First-principles data

PET-MAD-S 1.6+D3(BJ) (machine-learned potential) gives ordered InSe₀.₇₅S₀.₂₅ [P3m1] a volume of 28.4 Å³ per atom.